First-principles data

When a (010) slab of orthorhombic Ba2FeSbS5 (Pnma) (Ba-terminated, with S beneath) is calculated with r2SCAN+rVV10, the calculated forbidden gap width at the crystal surface is 1.33 eV.
When a (001) slab of orthorhombic K2ZrSi3O9·H2O (P212121) (H-terminated, with H, O, half a plane of O, Si, half a plane of O, KO and KO beneath) is calculated with r2SCAN, the calculated forbidden gap width at the crystal surface is 3.60 eV.